DFT results

Rb₂EuCl₄ (I4/mmm) by r²SCAN+rVV10 → other spins edge below the valence band top 4.49 eV, other spins edge above the conduction band bottom 0.06 eV
Y2CoMnO6 (P21/c) by r²SCAN+U → other spins edge below the valence band top 0.02 eV, other spins edge above the conduction band bottom 0.88 eV
K₂ZnPu₃O₁₂ (P1̄) by r²SCAN+U → other spins edge below the valence band top 0.33 eV, other spins edge above the conduction band bottom 0.17 eV
TlMnVF6 (C2) by r²SCAN+U → other spins edge below the valence band top 1.90 eV, other spins edge above the conduction band bottom 1.30 eV
Na₃CrNp₂S₆ (C2/m) by r2SCAN → other spins edge below the valence band top 2.00 eV, other spins edge above the conduction band bottom 0.85 eV
Fr(O₂)₄ (Immm) by r2SCAN → other spins edge below the valence band top 0.50 eV, other spins edge above the conduction band bottom 0.15 eV
NaSn₂MoF₈ (P1̄) by r²SCAN+U → other spins edge below the valence band top 0.78 eV, other spins edge above the conduction band bottom 0.21 eV
KNpPuBr₆ (P3̄1c) by r²SCAN+U → other spins edge below the valence band top 3.96 eV, other spins edge above the conduction band bottom 0.88 eV
Cs₂UF₆ (Immm) by r²SCAN+U → other spins edge below the valence band top 3.33 eV, other spins edge above the conduction band bottom 0.93 eV
FeF₆ (C2/c) by r²SCAN+U+rVV10 → other spins edge below the valence band top 0.01 eV, other spins edge above the conduction band bottom 1.15 eV
C₄H₁₀Cl₄O₂W (Cc) by r²SCAN+rVV10 → other spins edge below the valence band top 2.53 eV, other spins edge above the conduction band bottom 0.73 eV
Li₆V₂OF₁₁ (P1) by r²SCAN+U → other spins edge below the valence band top 2.53 eV, other spins edge above the conduction band bottom 0.97 eV
LaBePuN3 (P-1) by r2SCAN → other spins edge below the valence band top 0.86 eV, other spins edge above the conduction band bottom 0.27 eV
K₅PuF₉ (Cmc2₁) by r²SCAN+U → other spins edge below the valence band top 0.72 eV, other spins edge above the conduction band bottom 0.96 eV
trivanadium pentoxide (V₃O₅) (P1̄) by r²SCAN+U → other spins edge below the valence band top 2.46 eV, other spins edge above the conduction band bottom 0.90 eV
CsRb2Mo3F12 (R-3m) by r²SCAN+U → other spins edge below the valence band top 2.72 eV, other spins edge above the conduction band bottom 0.28 eV
CsTlPuCl₆ (Cc) by r²SCAN+U → other spins edge below the valence band top 0.42 eV, other spins edge above the conduction band bottom 1.08 eV
AlReCl₈ (Cmcm) by r²SCAN+rVV10 → other spins edge below the valence band top 1.25 eV, other spins edge above the conduction band bottom 0.60 eV
ZnIn₂CrF₆ (I4/mmm) by r²SCAN+U → other spins edge below the valence band top 1.44 eV, other spins edge above the conduction band bottom 0.09 eV
AcV₃(BO₃)₄ (R3) by r²SCAN+U → other spins edge below the valence band top 1.51 eV, other spins edge above the conduction band bottom 1.18 eV
InPu₂Br₆ (P3̄1m) by r²SCAN+U → other spins edge below the valence band top 2.18 eV, other spins edge above the conduction band bottom 1.48 eV
CrVWO6 (P-31c) by r²SCAN+U → other spins edge below the valence band top 1.72 eV, other spins edge above the conduction band bottom 0.70 eV
Mg₃₀CoAlO₃₂ (P4/mmm) by r²SCAN+U → other spins edge below the valence band top 0.78 eV, other spins edge above the conduction band bottom 0.02 eV
C₁₆H₂₀MnN₁₀O₄S₂ (P1̄) by r²SCAN+rVV10 → other spins edge below the valence band top 1.18 eV, other spins edge above the conduction band bottom 0.02 eV